Computed values

DFT (r2SCAN) gives Ca3SeO6 [P21/c, No. 14] a modulus of elasticity in shear of 72.0 GPa, an E of 183 GPa, a Poisson's ratio of 0.27, a D_calc of 4.06 g/cm3, a B of 134 GPa and a universal elastic anisotropy index of 0.39.
r2SCAN+rVV10 predicts that intermetallic Au3Sn2Bi2 [C2/m, No. 12] has a heat of formation of -0.05 eV per atom.
DFT (r2SCAN) gives gamma-YPS a CBM effective mass of 0.56 mₑ.
r2SCAN+rVV10 predicts that C12H10N2S2Sn [P-1] has a C45 of 1.0 GPa, a C46 of 2.5 GPa and a C56 of -1.3 GPa.
r2SCAN+U predicts that the indium plutonium fluoride InPu2F8 [Cm, No. 8] has an on-site magnetic moment m_Pu of 4.03 μB.
DFT (r2SCAN) gives intermetallic Sc6Ir7Al16 [Fm-3m, No. 225] a 3d-projected electron count per Sc site in the occupied bands of 1.8, a mean energy of the filled scandium 3d states measured from the Fermi level of -2.03 eV, a 5d-projected electron count per Ir site in the occupied bands of 8.2, a mean energy of the filled iridium 5d states measured from the Fermi level of -3.53 eV, a 3p-projected electron count per Al site in the occupied bands of 2.3 and a mean energy of the filled aluminum 3p states measured from the Fermi level of -4.03 eV.
DFT (r2SCAN) predicts that intermetallic HfRhZn3 [P21/m, No. 11] has a hafnium electric field gradient (V_zz) of -18.4 ×10²¹ V/m², an EFG asymmetry (Hf) of 0.77, a magnitude of e²qQ/h at the Hf site of 1501 MHz, a highest ν_NQR(Hf) of 301 MHz, a rhodium electric field gradient (V_zz) of 5.84 ×10²¹ V/m² and an EFG asymmetry (Rh) of 0.83.
DFT (r2SCAN) gives Bi6TaO12 [R-3] a 2p-projected electron count per O site in the occupied bands of 5.0 and a mean energy of the filled oxygen 2p states measured from the Fermi level of -2.44 eV.
DFT (r2SCAN) predicts that the indium arsenide InAs3 [R-3m, No. 166] has an Im ε_inter at ħω = 0.5 eV of 4.9, an Im ε_inter at ħω = 0.75 eV of 8.0, an Im ε_inter at ħω = 1 eV of 5.2, an Im ε_inter at ħω = 1.25 eV of 5.6, an Im ε_inter at ħω = 1.5 eV of 14 and an Im ε_inter at ħω = 2 eV of 25.
DFT (r2SCAN) gives the nickel vanadium selenide NiVSe2 [P21/m, No. 11] a DOS at the Fermi level of 0.60 per eV per atom.
DFT (r2SCAN) predicts that ThPt [Cmcm] has a 6d-projected electron count per Th site in the occupied bands of 2.7, a mean energy of the filled thorium 6d states measured from the Fermi level of -2.92 eV, a 5f-projected electron count per Th site in the occupied bands of 0.5, a mean energy of the filled thorium 5f states measured from the Fermi level of -2.55 eV, a 5d-projected electron count per Pt site in the occupied bands of 8.8 and a mean energy of the filled platinum 5d states measured from the Fermi level of -4.03 eV.
DFT (r2SCAN) predicts that intermetallic SrMgRhZn2 [P4/mmm, No. 123] has a bulk elastic modulus of 62 GPa.
DFT (r2SCAN) gives Zr4C2SbP [P-6m2, No. 187] a modulus of elasticity in shear of 74.5 GPa, an E of 193 GPa, a Poisson's ratio of 0.30, a D_calc of 6.65 g/cm3, a B of 157 GPa and a universal elastic anisotropy index of 0.95.
r2SCAN+rVV10 predicts that the barium yttrium scandium telluride Ba3Y3ScTe8 [R-3m, No. 166] has an average net Bader charge per Ba atom of 1.31 e, an average net Bader charge per Y atom of 1.80 e, an average net Bader charge per Sc atom of 1.69 e and an average net Bader charge per Te atom of -1.38 e.
r2SCAN+U predicts that the iron oxide Fe8O9 [P-1, No. 2] has a CBM effective mass of 36.00 mₑ.
DFT (r2SCAN) predicts that intermetallic La6PdAg5 [Cmmm, No. 65] (remark: metallic, and in good metals electrons carry most of the heat) has a B/G of 3.57, a longitudinal sound velocity of 3.23 km/s, a shear sound velocity of 1.46 km/s, a mean acoustic wave velocity of 1.64 km/s, a Debye characteristic temperature of 163 K and a κ_ph,min of 0.38 W m-1 K-1.
DFT (r2SCAN) gives BaAgSe2O6 [C2/c, No. 15] a C44 of 29.7 GPa, a C55 of 11.4 GPa, a C66 of 9.0 GPa, a C15 of 1.8 GPa, a C25 of 7.7 GPa and a C35 of 7.2 GPa.
r2SCAN+U+rVV10 gives the rubidium lead cobalt chloride RbPbCo2Cl8 [R-3, No. 148] a magnitude of the Co spin magnetic moment with spin-orbit coupling of 2.59 μB and a total spin magnetization with SOC of 6.58 μB per formula unit.
DFT (r2SCAN) predicts that the scandium hafnium iron telluride Sc3Hf3FeTe2 [Amm2, No. 38] has a saturation magnetic polarisation J_s of 0.081 T and a Fermi-level spin polarization of -6 %.
DFT (r2SCAN) predicts that Mg4RhCu3 [P4/mmm] has a ρλ along the worst axis of 11.0 ×10⁻¹⁶ Ω m².
DFT (r2SCAN) gives intermetallic YAg5 [C2/m, No. 12] an absorption cross section per particle volume (C_abs/V) for a small sphere immersed in water, 400 to 700 nm of 30 μm²/μm³ and an absorption cross section per particle volume (C_abs/V) for a small sphere immersed in water, 700 to 1350 nm of 5.0 μm²/μm³.
DFT (r2SCAN) predicts that Ag3Sb3O14P2 [P21/c, No. 14] has a modulus of elasticity in shear of 58.6 GPa, an E of 150 GPa, a Poisson's ratio of 0.28, a D_calc of 5.91 g/cm3, a B of 115 GPa and a universal elastic anisotropy index of 0.97.
DFT (r2SCAN) gives the chromium manganese gallium carbide CrMn2GaC [P4/mmm, No. 123] a volume per atom of 12.2 Å³/atom.
DFT (r2SCAN) gives ZrGaH [Pnma] a DOS at the Fermi level of 0.14 per eV per atom.
DFT (r2SCAN) predicts that intermetallic YPt2In3 [P6/mmm, No. 191] has an unscreened intraband plasma energy of 5.61 eV, a minimum unscreened ħω_p over polarizations of 5.48 eV, a position of the lowest plasmon resonance of 12.14 eV, a Q_LSP (−ε′/ε″) at 633 nm of 0.00, a solar-weighted absorptance of an optically thick sample of 40 % and a visible transmittance T_vis at a film thickness of 10 nm of 32 %.
DFT (r2SCAN) predicts that RhIrP [F-43m] has a wavelength of the reflectance dip of 660 nm and a R at the reflectance dip of 44 %.
DFT (r2SCAN) predicts that tricalcium tungstate [C2/m, No. 12] has a B/G of 2.25, a longitudinal sound velocity of 6.38 km/s, a shear sound velocity of 3.37 km/s, a mean acoustic wave velocity of 3.77 km/s, a Debye characteristic temperature of 476 K and a κ_ph,min of 1.3 W m-1 K-1.
DFT (r2SCAN) predicts that ZrBaGeO5 [C2/c, No. 15] has a hole effective mass along the c axis of 0.48 mₑ, an effective mass of holes normal to the (100) plane of 25 mₑ and a m_h* (∥ b) of 46 mₑ.
DFT (r2SCAN) gives CsTl3Se2O6 [P-3, No. 147] a Se–O nearest-neighbor distance of 1.70 Å, a Tl–O nearest-neighbor distance of 2.71 Å and a Cs–O nearest-neighbor distance of 3.00 Å.
r2SCAN+U predicts that the calcium nickel oxide CaNi4O8 [R-3m, No. 166] has a bulk elastic modulus of 107 GPa.
DFT (r2SCAN) gives intermetallic Ti5MoCo4 [P4/mmm, No. 123] a bulk elastic modulus of 162 GPa.
DFT (r2SCAN) predicts that the lanthanum tin oxide La5Sn3O [P63/mcm, No. 193] has a DOS at the Fermi level of 0.47 per eV per atom.